First-principles data

Crystal & Space group & Functional & Remark & Mixing energy relative to AgCd2GaS4 and AgCd2GaSe4 in the I-42m structure [meV atom⁻¹] \\
\hline
AgCd2GaSe2S2 & Fmm2 & HISS & doubtful: it includes the strain energy of another functional's geometry & 6.499 \\